Calculated properties

formula	system	theory	remark	bilayer energy minus that of the AbC AbC stacking sequence [meV per unit cell]	spacing of the atomic planes bounding the van der Waals gap [angstrom]	potential step (top vacuum minus bottom vacuum) [mV]	interlayer shear frequency ω_S in the rigid-layer model [cm⁻¹]	rigid-layer breathing mode frequency [cm⁻¹]
1L SnS2 on 1L ZrS2 in parallel orientation with AbC BcA registry	stacking order: bottom → top, anions: uppercase, in-plane lattices: strained to match	DFT (LDA)	not checked against measurements	26.80	2.903	-86.7	13.9	36.9